Simulation summary

Crystal; Symmetry; Case; Method; Calculated widest gap near the Fermi level [eV]; Calculated gap between filled and empty levels [eV]
In2GaAlO6; Cm; neutral Al_In defect (6-fold site), 30 atoms per supercell; DFT-PBE; 1.378; 1.378